Computed values

- ScInGa2O6 (P-3m1), substitutional Cd on the Ga site, 1 in every 6 substituted: GGA-PBE total spin magnetic moment of the cell 1 Bohr magnetons, maximum local spin moment 0.219 Bohr magnetons
- MgZnO2 (Ama2): GGA-PBE lattice parameter along the a axis 6.572 angstrom, lattice parameter b 7.902 angstrom, unit-cell edge length c 7.904 angstrom, density ρ 3.938 g/cm³, average nearest-neighbour interatomic distance 1.969 angstrom, shortest interatomic distance d_min 1.966 angstrom
- 4H hexagonal silver(0001), 12.1 Å thick film: GGA-PBE work function Φ 4.5 eV; vs measured: Ag (Fm-3m): work function = 4.31 eV (zero-temperature intercept of linear fit in T)
- Ba5CaN2Sb2 (I4/mmm): MACE-MPA-0+D3(BJ) (machine-learned potential) compression modulus 35 GPa
- SrMgO4 (P21/c): GGA-PBEsol formation enthalpy -1.8 eV per atom
- ScGaAlInO6 (R3), Hg substituting for Al, 1 in 4: rVV10 total spin magnetic moment of the cell 1 Bohr magnetons, maximum local spin moment 0.185 Bohr magnetons
- Ga2Al3Sb5(100) (C2), 14.5 Å thick film: GGA-PBE calculated E_gap 0.4 eV
- HfZrO4, (010) film, about 10 Å thick (on the ordered crystal's own axes), with S for the outermost O: LDA conduction band minimum below the vacuum level 4.9 eV
- InAl5 (C2/m), neutral In vacancy, supercell size: 36 atoms, chemical potential limit: In-rich: PET-MAD-S 1.6 (machine-learned potential) formation energy E_f 0.1 eV
- TaWMo(010) (Amm2), 4.5 Å thick film: GGA-PBEsol (remark: doubtful) DOS within ~0.2 eV of EF 1.236 states/eV per atom
- CuC2N2S2 (P-1), neutral Cu vacancy, 28 atoms per supercell, pure elements as reference: r²SCAN+D3(BJ) (remark: doubtful: it includes the strain energy of another functional's geometry) formation energy E_f 2.5 eV
- Mg2GaAl3O8 (Cm), neutral O vacancy (site 8 of 8), 28 atoms per supercell, pure elements as reference: r²SCAN+D3(BJ) (remark: doubtful: it includes the strain energy of another functional's geometry) formation energy E_f 6.3 eV
- K2AgBiSb2 (P-4m2), neutral Sb vacancy, 24 atoms per supercell, pure elements as reference: GGA-PBEsol formation energy E_f 0.5 eV
- chalcopyrite silver indium telluride: GGA-PBEsol lattice parameter along the a axis 6.431 angstrom, unit-cell edge length c 12.77 angstrom, density ρ 6.010 g/cm³, average nearest-neighbour interatomic distance 2.762 angstrom, mean separation ⟨d⟩ between indium and its 4 closest neighbors 2.812 angstrom; vs measured: a = 6.42, c = 12.59 Å (chalcopyrite, 298 K), density = 6.12 g/cm³ (chalcopyrite, X-ray)
- PtNi2(10-11) (P-3m1), 4.3 Å thick film: GGA-PBEsol net spin moment 0.6 μB/atom
- sphalerite-type cadmium telluride, neutral Cd self-interstitial, supercell size: 32 atoms, chemical potential limit: Cd-rich: GGA-PBE formation energy E_f 1.6 eV
- TaW3Ag (Cm): PET-OMAD-S (machine-learned potential) lowest q = 0 optical phonon frequency ν_opt (minus sign if imaginary) 60.53 1/cm
- GeSiCSn (R3m), Bi substituting for Ge (3-fold site), 1 in 8: GGA-PBE DOS within ~0.4 eV of EF 0.207 states/eV per atom
- Al3As2Sb(11-20) (P3m1), 4.1 Å thick film: vdW-DF2 calculated E_gap 1.9 eV
- silicon-XII, neutral Si vacancy (site 1 of 2), -1% biaxial (0001) strain, 32-atom supercell, elemental reference states: SCC-DFTB (tight binding) formation energy E_f 2.5 eV
- yttrium orthoaluminate (R32), neutral Y vacancy, 40-atom host supercell: GGA-PBE total spin magnetic moment of the cell 3 Bohr magnetons, maximum local spin moment 0.376 Bohr magnetons
- Hf3TiN4 (Pmmm), substitutional Zr on the Hf site (site 1 of 2), 1 in every 12 substituted: GGA-PBEsol DOS within ~0.4 eV of EF 0.329 states/eV per atom
- Y2Sc3GaN6 (P3m1): r²SCAN calculated width of the largest electronic gap close to EF 0.651 eV, calculated HOMO-LUMO energy gap ΔEHL 0.651 eV
- Bi2Sb2Se3Te3 (Cm), two-dimensional crystal, 1L: r²SCAN+D3(BJ) (remark: doubtful) E_vac − E_VBM 5.8 eV
- Ge2SiN4 (Cc), neutral Si vacancy, 28 atoms per supercell, pure elements as reference: SevenNet-l3i5 (machine-learned potential) formation energy E_f 10.2 eV
- rhombohedral boron carbide, neutral B vacancy (next to 6 B), 30-atom host supercell: GGA-PBEsol mean radial displacement of the defect's first coordination shell (positive outward) 0.040 angstrom, largest atomic shift in the host crystal 0.166 angstrom
- MgZnSi2N4 (Pc): PET-MAD-S 1.6 (machine-learned potential) ΔE_mix vs. Pna21 ZnSiN2 and Pna21 MgSiN2 -3.642 meV per atom
- In6Ga6TeS2Se9 (P31m): PBE+D3(BJ) calculated width of the largest electronic gap close to EF 0.535 eV, calculated HOMO-LUMO energy gap ΔEHL 0.535 eV
- CdAg5In2 (I4/mmm): r²SCAN atomic volume 19 Å3/atom
- In3Al2P5(100) (I-4m2), 6.1 Å thick film: r²SCAN conduction band minimum below the vacuum level 4.8 eV
- CdZn4S4Te (Cm): PBEsol0 calculated E_gap 1.7 eV
- CoNi2Si6 (P-3m1), (11-20) surface, 7.6 Å film: WC (remark: doubtful: it includes the strain energy of another functional's geometry) specific surface energy 1.7 J/m²